{"formula": "AlCuSeTe", "sg": "Cc, No. 9", "case": "selenium monovacancy (V_Se)", "xc": "DD-RSH-CAM", "(0/2+) level relative to the valence band maximum [eV]": 0.62, "(0/2+) level's depth below the conduction band minimum [eV]": 2.10, "acceptor ionization energy (-/0) [eV]": 1.37, "(-/0) level's depth below the conduction band minimum [eV]": 1.35, "(2-/-) level relative to the valence band maximum [eV]": 1.94, "(2-/-) level's depth below the conduction band minimum [eV]": 0.78}
{"formula": "F₈Ge₃", "sg": "P2₁/c, No. 14", "case": "fluorine monovacancy (V_F), Wyck. 4e, frac. coords [0.33, 0.19, 0.04]", "xc": "DD-RSH-CAM", "(-/+) level relative to the valence band maximum [eV]": 4.37, "(-/+) level's depth below the conduction band minimum [eV]": 3.59}